Calculated properties

| Crystal | Space group | Case | Method | Result |
|---|---|---|---|---|
| orthorhombic InGaAlSb<sub>3</sub> | Imm2, orthorhombic | (100) in-plane biaxial strain of +2% | PET-OMat-S (machine-learned potential) | energy relative to the unstrained cell 6.801 meV/atom; mean in-plane stress, positive in tension 1.655 GPa |
| tetragonal CoNiAl<sub>2</sub> | P4/mmm, tetragonal | applied [100]–[001] shear of +1.5% | MEAM (force field) | energy relative to the unstrained cell 1.033 meV/atom; shear stress 1.861 GPa |
| monoclinic sodium bismuth titanate | C2/m, monoclinic | ε<sub>biax</sub> = +2% in the (100) plane, all other strains zero | r2SCAN | energy relative to the unstrained cell 6.748 meV/atom; mean in-plane stress, positive in tension 3.706 GPa |
| Co3Ni4Cu3 | P3m1 | +2% biaxial strain in the (0001) plane, other dimensions held | EAM (force field) | energy relative to the unstrained cell 10.18 meV/atom; mean in-plane stress, positive in tension 6.786 GPa |
| Zr3Ge3N8 | R3 | +2% biaxial strain in the (0001) plane, other dimensions held | r2SCAN | energy relative to the unstrained cell 5.785 meV/atom; mean in-plane stress, positive in tension 3.912 GPa |
| tetragonal ordered SrHf<sub>0.5</sub>Ti<sub>0.5</sub>O<sub>3</sub> | P4/mmm, tetragonal | (100) in-plane biaxial strain of -0.5% | CHGNet 0.3.0 (machine-learned potential) | energy relative to the unstrained cell 0.651 meV/atom; mean in-plane stress, positive in tension -1.594 GPa |
| ZrTi3N4 | Pm-3m | -2% uniaxial strain along [001] | GFN1-xTB (tight binding) | energy relative to the unstrained cell 3.963 meV/atom; uniaxial stress, positive in tension -7.334 GPa |
| hexagonal ThGa<sub>2</sub> | P6/mmm, hexagonal | ε<sub>biax</sub> = +1.5% in the (0001) plane, all other strains zero | PET-OMat-S (machine-learned potential) | energy relative to the unstrained cell 6.884 meV/atom; mean in-plane stress, positive in tension 3.117 GPa |
| MoSSe | - | sheet, -1.5% biaxial strain in its plane | GFN1-xTB (tight binding) | energy relative to the unstrained cell 4.562 meV/atom; mean in-plane stress, positive in tension -1.577 N/m |
| wurtzite copper(I) chloride | - | uniaxially strained by -1% along [11-20] | SevenNet-l3i5+D3(BJ) (machine-learned potential) | energy relative to the unstrained cell 0.125 meV/atom; uniaxial stress, positive in tension -0.210 GPa |
| orthorhombic La<sub>2</sub>Co<sub>3</sub> | Cmce, orthorhombic | ε<sub>biax</sub> = +2% in the (001) plane, all other strains zero | PET-OMat-S (machine-learned potential) | energy relative to the unstrained cell 6.183 meV/atom; mean in-plane stress, positive in tension 2.452 GPa |
| hexagonal LiMg<sub>2</sub> | P6<sub>3</sub>/mmc, hexagonal | uniaxially strained by +1% along [0001] | PBEsol | energy relative to the unstrained cell 0.491 meV/atom; uniaxial stress, positive in tension 0.743 GPa |
| GaAlO3 | Cm | +3% uniaxial strain along [001], other dimensions held | MACE-MPA-0 (machine-learned potential) | energy relative to the unstrained cell 9.087 meV/atom; uniaxial stress, positive in tension 9.256 GPa |
| monoclinic MnVNP | Cc, monoclinic | (001) in-plane biaxial strain of -1.6% | PBEsol | energy relative to the unstrained cell 4.490 meV/atom; mean in-plane stress, positive in tension -3.887 GPa |
| B2 cesium chloride | - | (111) in-plane biaxial strain of -0.5% | SevenNet-0 (machine-learned potential) | energy relative to the unstrained cell 0.092 meV/atom; mean in-plane stress, positive in tension -0.079 GPa |
| PbGeP2 | P3m1 | -2.4% biaxial strain in the (0001) plane | r2SCAN+D3(BJ) | energy relative to the unstrained cell 13.60 meV/atom; mean in-plane stress, positive in tension -3.371 GPa |
| tetragonal La<sub>4</sub>PbSb<sub>2</sub> | I-42d, tetragonal | (001) in-plane biaxial strain of +2.4% | PBE | energy relative to the unstrained cell 10.97 meV/atom; mean in-plane stress, positive in tension 2.005 GPa |
| trigonal ordered Mg<sub>0.25</sub>Zn<sub>0.75</sub>O | P3m1, trigonal | (0001) in-plane biaxial strain of +0.5% | PBEsol+D3 | energy relative to the unstrained cell 0.384 meV/atom; mean in-plane stress, positive in tension 0.972 GPa |
| monoclinic Ga<sub>2</sub>Al<sub>2</sub>GeO<sub>8</sub> | C2/m, monoclinic | uniaxially strained by +1% along [001] | MACE-MPA-0+D3(BJ) (machine-learned potential) | energy relative to the unstrained cell 0.839 meV/atom; uniaxial stress, positive in tension 2.599 GPa |
| trigonal CdZn<sub>5</sub>S<sub>4</sub>Se<sub>2</sub> | P3m1, trigonal | uniaxially strained by -0.8% along [1-100] | Stillinger-Weber (force field) | energy relative to the unstrained cell 0.393 meV/atom; uniaxial stress, positive in tension -0.707 GPa |
| monoclinic ordered W<sub>0.875</sub>Mo<sub>0.125</sub> | C2/m, monoclinic | uniaxially strained by -0.8% along [010] | EAM (force field) | energy relative to the unstrained cell 1.267 meV/atom; uniaxial stress, positive in tension -3.185 GPa |
| cubic ordered Ba<sub>0.5</sub>Sr<sub>0.5</sub>TiO<sub>3</sub> | Fm-3m, cubic | ε<sub>biax</sub> = +1.5% in the (110) plane, all other strains zero | rigid-ion Morse (force field) | energy relative to the unstrained cell 6.758 meV/atom; mean in-plane stress, positive in tension 5.589 GPa |
| trigonal YGe<sub>2</sub>SbTe<sub>5</sub> | P3m1, trigonal | (0001) in-plane biaxial strain of -0.75% | rev-vdW-DF2 | energy relative to the unstrained cell 0.867 meV/atom; mean in-plane stress, positive in tension -0.594 GPa |
| stannite-type Cu<sub>2</sub>HgSiTe<sub>4</sub> | - | (001) in-plane biaxial strain of -3.6% | MACE-MPA-0 (machine-learned potential) | energy relative to the unstrained cell 13.23 meV/atom; mean in-plane stress, positive in tension -2.061 GPa |